Within RPBE, Pt at the Σ3 (111)[1-10] symmetric tilt grain boundary in fcc Cu (one solute atom per 0.66 nm²) (remark: the same calculation in r2SCAN missed its lab check) is found to have a segregation energy from a substitutional site in bulk Cu (negative if bound) (most stable site) of 0.01 eV.